First-principles data

KLi2As [Pmmn], (010) surface, 9.9 Å film
functional: HSE06
calculated energy gap: 1.47 eV

InAl₂Sb₃ (indium aluminum antimonide) [Imm2, no. 44], (010) face, film thickness 6.7 Å
functional: TPSS
CBM depth below vacuum: 4.75 eV

intermetallic TiWMn₄ [F4̄3m, no. 216], Mg atom occupying a Ti lattice site, site fraction 1/4
functional: BLYP
remark: doubtful: it includes the strain energy of another functional's geometry
substitutional energy: 1.02 eV

MgLaPd2Al [P4/nmm], (100) surface, 12.8 Å film
functional: r²SCAN
specific surface energy: 1.08 J/m2